At the ωB97M-V//ωB97X-D3(BJ) level, NCO neutral loss (B(NCO)3⁻ → B(NCO)2⁻, gas phase) (remark: not checked against measurements) shows a reaction energy for dissociation at 0 K of 4.94 eV.

At the ωB97M-V//ωB97X-D3(BJ) level, the gas-phase dissociation Ti(tBu)Cl3⁺ → Ti(tBu)Cl2⁺ + Cl (remark: not checked against measurements; the ion is at best metastable) shows a reaction energy for dissociation at 0 K of 2.81 eV.

According to ωB97M-V//ωB97X-D3(BJ), the gas-phase dissociation Mo(NtBu)H⁻ → Mo(NtBu) + H⁻ (remark: not checked against measurements; a ground state's spin is unsure) has a reaction energy for dissociation at 0 K of 3.15 eV.

According to ωB97M-V//ωB97X-D3(BJ), the reaction TiCl3(NSi2H6)⁺(g) → TiCl3⁺(g) + NSi2H6(g) (remark: not checked against measurements; the ion is at best metastable) has a reaction energy for dissociation at 0 K of 3.15 eV.